DFT results

## intermetallic Ru₂Os₄Ir in P6₃/mmc
DFT-r2SCAN results
elastic shear modulus: 241 GPa
E-modulus: 601 GPa

## intermetallic LiAg₆Au in P4/mmm
DFT-r2SCAN results
elastic shear modulus: 27 GPa
E-modulus: 74 GPa

## barium platinum oxide BaPtO₃ in Pnma, (001) slab
DFT-r2SCAN results
E_surf: 0.59 J m-2

## Li1 Mo2 Na1 O12 V2 in P1
HSE06, on the structure from r²SCAN+rVV10 results
ε∞ (HSE06): 4.91

## calcium lead telluride CaPb₄Te₅ in I4/m, temperature: 600, bands: hse06, carriers: holes, doping: 19
r²SCAN's bands fitted to HSE06's (with spin-orbit coupling) results
bandgap of the input band structure (HSE06 with SOC): 0.82 eV

## As3 B4 Si1 in P-43m
r²SCAN+rVV10 results
calculated density: 4.59 g cm⁻³
energy relative to the most stable decomposition products: 165 meV atom⁻¹
cohesive energy of the solid: 4.88 eV per atom
DOS at the Fermi level: 0.19 per eV per atom

## Hf2Ti3GeO12 in Pc
DFT-r2SCAN results
volume: 10.3 Å³ per atom

## Sc2ZnB6 in Pmma
DFT-r2SCAN results
elastic shear modulus: 155 GPa
E-modulus: 365 GPa

## As2 I12 Mg3 in P622
r²SCAN with independent particles and HSE06's gap, at long wavelengths results
Δn(ω→0) in the IPA: 0.023
zero-frequency IPA refractive index n(0): 1.82

## Cd1 Ga1 S1 Sb1 in I2₁2₁2₁
DFT-r2SCAN results
magnetic moment: 0.00 Bohr magnetons per atom

## cesium titanium niobium oxide CsTiNbO₅ in Pnma, temperature: 300
Boltzmann equation in the hybrid HSE06+D3 results
average lattice thermal conductivity at room temperature from the Boltzmann transport equation (HSE06): 2.88 W/(m·K)
lowest directional lattice thermal conductivity at room temperature from the Boltzmann transport equation with HSE06: 1.14 W/(m·K)
κL anisotropy (max/min) at room temperature from the HSE06 phonon BTE: 4.74
average fractional linewidth Γ/ω at room temperature from the HSE06 phonon BTE: 2.64 %
HSE06 BTE fraction of phonon thermal conductivity arising from intermode tunneling at room temperature: 12.89 %

## Ru5Si3 in P4/mmm
DFT-r2SCAN results
formation energy: -0.44 eV per atom

## Ag4 Au1 Cu3 Li16 Sb8 in P-4m2, (100) slab
r²SCAN+rVV10 results
E_surf: 0.67 J m-2

## barium molybdenum oxide Ba₄Mo₆O₁₉ in I23
r²SCAN, at 300 K with vibrations results
r2SCAN volume at room temperature including vibrational effects: 14.80 Å³ per atom

## P4 Pd3 S2 in P2₁/c
HSE06+D3 results
computed electronic band gap: 1.64 eV

## CdZnSn2GeTe3Se2 in P3m1
DFT-r2SCAN results
magnetic moment: 0.00 Bohr magnetons per atom